{"formula": "C14H14CuN4O6", "sg": "P-1", "xc": "r²SCAN+rVV10", "shear modulus [GPa]": 7.2, "Young's modulus [GPa]": 18.8, "Poisson ratio": 0.31, "density [g/cm³]": 1.74, "hydrostatic bulk modulus [GPa]": 12.1, "universal anisotropy index": 12}